DFT results

r2SCAN on r2SCAN+rVV10 geometries gives a surface Si atom (bonded to Si and 2 Ge, and to O of the adsorbate; 0.6 Å below the adsorbate-free surface's top heavy atom) beside intact adsorbed O2 on bare Si0.5Ge0.5(100), with buckled dimers (p(2×2)) (coverage 0.82 per nm²) (remark: one random arrangement of the alloy; at best metastable, as a reacted form is lower) a Bader charge of Si (ground state) of 0.91 e and a Bader charge of Si (with the core hole, counting its charge) of 0.10 e.
r2SCAN on r2SCAN+rVV10 geometries gives a surface Si atom (bonded to 3 N, and to N of the adsorbate; 0.2 Å below the adsorbate-free surface's top heavy atom; one of 2 alike) beside reacted Ta(NMe2)5 (split into C8H23N4Ta (on N and Si), H (on N) and C2H6N (on Si)) on adsorbate-free β-Si3N4(0001) (coverage = 0.67/nm2) (remark: the surface is metastable, as it has a lower form; other products may be lower) a Bader charge of Si (ground state) of 3.04 e, a Bader charge of Si (with the core hole, counting its charge) of 2.91 e and a range of the initial-state Si 2p3/2 shifts over the like atoms (highest less lowest) of 0.24 eV.
r2SCAN on r2SCAN+rVV10 geometries predicts that a Si atom (in C4H12NO3Si; bonded to 2 H and N, and to O of the surface) of the adsorbed product of the step O-SiH2(NEt2)* + O3 → O-SiH2(NEtCHMe-OOOH)* (earlier: SiH2(NEt2)2 binds at O-H and loses NEt2 as HNEt2) on α-cristobalite SiO2(101) surface with 4.9 single silanol groups per nm² (coverage = 0.61/nm2) (remark: the product may have lower forms) has a Bader charge of Si (ground state) of 2.90 e, a Bader charge of Si (with the core hole, counting its charge) of 2.52 e and an adsorbate's gain of Bader electrons with the core hole (which overstates the charge transfer) of 0.21.
r2SCAN on r2SCAN+rVV10 geometries gives a Si atom (in C4H12NSi; bonded to 2 H and N, and to N of the surface) of the adsorbed product of the step SiH2(NHtBu)2 → SiH2(NHtBu)* + NHtBu* on clean (100) surface of TiN (coverage = 0.86/nm2) (remark: the program warned about the relaxation's electronic state; the product may have lower forms) a Bader charge of Si (ground state) of 2.81 e.
r2SCAN on r2SCAN+rVV10 geometries gives a surface Si atom (bonded to 3 Si, and to F of the adsorbate; 2.1 Å below the adsorbate-free surface's top heavy atom) beside reacted ClF3 (split into Cl (on Si), 2 × F (on Si) and Cl2FSi (with Cl2Si from the slab, with no bond to the surface)) on Cl–Si(111) (one Si–Cl bond per top-layer atom) (coverage = 0.87/nm2) (remark: other products may be lower) a Bader charge of Si (ground state) of 0.90 e and a Bader charge of Si (with the core hole, counting its charge) of -0.31 e.
r2SCAN on r2SCAN+rVV10 geometries gives a surface Si atom (bonded to 2 Si and 3 Ti, and to S of the adsorbate; 0.1 Å below the adsorbate-free surface's top heavy atom) beside reacted SF4 (split into S (on Si and Ti), 3 × F (on Ti) and F (on Si and Ti)) on bare C54-phase TiSi2(001) (coverage = 0.64/nm2) (remark: the thin slab distorts; the surface is metastable, as it has a lower form; other products may be lower) a Bader charge of Si (ground state) of 0.07 e and a Bader charge of Si (with the core hole, counting its charge) of -0.74 e.